Calculated properties

alpha-GaN, V_Ga–S_N pair, charge 0, spin 1, about C1 symmetry, nucleus: Ga with 4 N at 1.92 to 1.95 Å, 1.94 Å from the atom with the most spin
functional: HSE06
⁶⁹Ga nuclear quadrupole coupling eQV_zz/h: 12.6 MHz
η_EFG: 0.69
N↑ − N↓ in the atom's Voronoi cell: -0.003 electrons
Ns↑ − Ns↓ in the atom's PAW sphere: -0.005 electrons
net p-electron spin within the atom's projector augmented-wave sphere: -0.011 electrons
d-projected spin magnetization within the atom's PAW sphere: 0.010 electrons